First-principles data

silicon diselenide (SiSe2) [#14], Fe dopant on a Si site (Fe_Si) by the study of a defect (r2SCAN+rVV10, against HSE06's band edges) => ΔE_f of the defect at midgap under optimal growth conditions for its formation 0.68 eV